Formula, System, Theory, Remark, est. post-escape outward K.E. of Br (recoil energy 5.534 eV) [eV]
"a-HfO2 dosed with 0.8 HBr per nm², starting from the bare surface", "recoil ejection of Br from the surface, topmost Br, bonded to 1 surface Hf atom, initial velocity along the outward normal, 1.19 nm² supercell, T = 0 K", r2SCAN molecular dynamics, not checked against measurements; the fragment may still share charge with the slab where its flight was stopped; a learned potential made the glass, 0.02